{"compound": "interstitial hydrogen in amorphous indium tungsten zinc oxide (In:W:Zn = 3:1:2)", "system": "Fermi energy at EC, chemical potential set by ½H₂", "method": "HISS", "remark": "a learned potential made the glass; not checked against measurements; single trapped electrons weren't searched, and may be lower in hybrids", "std. dev. over samples of E_f at the most stable site, charge +1 [eV]": 0.18, "s.d. across samples of the lowest-energy-site defect formation energy (charge state -1, hydride-only data for charge state -1) [eV]": 0.20}
{"compound": "oxygen vacancy in amorphous In–Zn–O (In:Zn = 1:2)", "system": "Fermi energy at EC, chemical potential set by ½O₂", "method": "HSE06 (relaxed in HSE06)", "remark": "a learned potential made the glass; not checked against measurements", "std. dev. over samples of E_f at the most stable site, charge +2 [eV]": 0.24}